First-principles data

crystal; symmetry; theory; BSE refractive index at 589 nm
LaLuO6SiZn; R3, No. 146; HSE06+BSE; 2.112
HfO4Zn2; Imma, No. 74; HSE06+BSE; 2.059
LaLuO6Y2; Pm, No. 6; HSE06+BSE; 2.148
CdF6Pb; R-3, No. 148; HSE06+BSE; 1.897